formula & case & theory & remark & C_Q (e²qQ/h) of ⁶⁷Zn [MHz] & EFG tensor asymmetry \\
\hline
amorphous phase of InGaZnO$_4$ (270 K/ps quench) & Zn atom (bonded to 4 O; 3.24 Å from the defect) at an O vacancy holding one H (charge +1; as H on metal; the missing O was bonded to 2 In and 2 Zn; nearest metals Zn at 2.0 Å, Zn at 2.0 Å, In at 2.1 Å, Zn at 3.2 Å and Ga at 3.3 Å) & r2SCAN & such values missed their lab check; a learned potential made the glass; includes a lasting rearrangement of the glass & 13.2 & 0.84 \\